{"formula": "In4PN2Sb", "sg": "Pm", "xc": "r²SCAN+SOC", "density of states within about 0.2 eV of the Fermi level [states/eV per atom]": 0.133}
{"formula": "Pt4YMg", "sg": "F-43m", "case": "lattice fixed to that of MgYNi4", "xc": "LDA", "density of states within about 0.2 eV of the Fermi level [states/eV per atom]": 0.374}
{"formula": "Y3Si2", "sg": "R-3m", "xc": "r²SCAN+D3(BJ)", "density of states within about 0.2 eV of the Fermi level [states/eV per atom]": 1.077}
{"formula": "HfSeTe", "sg": "P3m1", "case": "uniaxial strain ε = +2.4% along [11-20]", "xc": "r²SCAN+D3(BJ)", "density of states within about 0.2 eV of the Fermi level [states/eV per atom]": 0.165, "energy relative to the unstrained cell [meV/atom]": 4.344, "uniaxial stress, positive in tension [GPa]": 2.154}